Simulation summary

1. Sr3AgZn (P21/m): r2SCAN average net Bader charge per Sr atom 1.14 e, average net Bader charge per Ag atom -2.20 e, average net Bader charge per Zn atom -1.22 e
2. NaSi3BO8 (P-1): r2SCAN average net Bader charge per Na atom 0.91 e, average net Bader charge per Si atom 3.35 e, average net Bader charge per B atom 2.46 e, average net Bader charge per O atom -1.68 e
3. CuC6O4N8H4 (P-1): r²SCAN+rVV10 average net Bader charge per Cu atom 1.25 e, average net Bader charge per C atom 0.98 e, average net Bader charge per O atom -0.53 e, average net Bader charge per N atom -0.70 e, average net Bader charge per H atom 0.14 e
4. ordered ScMg1.5Zn1.5 (Pm): r2SCAN average net Bader charge per Sc atom 1.32 e, average net Bader charge per Mg atom 1.24 e, average net Bader charge per Zn atom -2.12 e